Simulation summary

Fe4O3F5 [Amm2, orthorhombic] by DFT-r2SCAN → largest atomic spin magnetic moment 4.051 μ_B
CaCuMnF6 [P-31c] by PBE+U → largest atomic spin magnetic moment 4.640 μ_B